Simulation summary

| Crystal | Space group | System | Theory | Remark | Result |
|---|---|---|---|---|---|
| rocksalt aluminium nitride | - | substitutional carbon impurity at the nitrogen site (C(N)), 1/27 substitution | DFT-PBE | doubtful: the moment doesn't fit the electron count, so bands are partly filled on this k-mesh | M_tot per cell 0.793 Bohr magnetons; largest atomic spin magnetic moment 0.201 Bohr magnetons |
| InScN2 | P3m1 | - | DFT-r2SCAN | - | static dielectric constant ε0 12 |
| 2H-elemental silver | - | - | SCC-DFTB (tight binding) | - | DOS near EF (about ±0.4 eV) 0.340 states/eV per atom |
| AlGaIn2SbAs3 | Cm | - | vdW-DF-C09 | - | mean atomic volume 28 A^3/atom |